First-principles data

With HSE06, we obtain for PbHgRb2 (No. 63) a calculated minimum direct energy gap of 0.61 eV, a bandgap calculated with spin–orbit coupling (SOC) of 0.56 eV and a calculated minimum direct band gap with spin-orbit coupling of 0.72 eV.